DFT results

We ran PBE on rhombohedral TaWMo3Cu intermetallic (No. 160) and found that its density of electronic states g(E) within roughly 0.2 eV on either side of the Fermi level is 0.702 states/eV per atom.
When Ta2Nb3N5 (C2/m) (at 12 GPa) is calculated with optB88-vdW, the density of electronic states g(E) within roughly 0.2 eV on either side of the Fermi level is 0.356 states/eV per atom.
We ran PBE on hexagonal LuCuSn intermetallic (No. 186) and found that its density of electronic states g(E) within roughly 0.2 eV on either side of the Fermi level is 0.164 states/eV per atom.
We ran AM05 on orthorhombic InAu2Sb3 (indium gold antimonide) (No. 44) and found that its density of electronic states g(E) within roughly 0.2 eV on either side of the Fermi level is 0.466 states/eV per atom.